First-principles data

## cubic AgCu3O2 in I4_132, temperature: 600, bands: hse06, carriers: holes, doping: 19
phonons at Γ and the response to a field (r²SCAN+U) results
low-frequency dielectric constant used as input to AMSET: 7.6
effective polar-mode energy Epo: 31 meV

## hexagonal Be3Sc4Si5 in P-6m2
DFT (r2SCAN) results
volumetric mass density: 3.12 g/cm³
energy above the convex hull of competing phases: 6 meV per atom
atomization energy per atom: 4.86 eV per atom
electronic DOS g(EF): 0.30 per eV per atom

## Mg4RhPd6As6 in Im-3m, spin-orbit: if heavy
isotropic Eliashberg theory in r²SCAN results
superconducting transition temperature from isotropic Eliashberg theory: 0.9 K

## orthorhombic AlAsSe2Zn2 in Cmc2_1
an optimally tuned hybrid (PBE-based) results
tuned short-range exact-exchange mixing parameter: 33.6 %
WF spread Ω for the orbital used to tune the hybrid: 3.06 Å²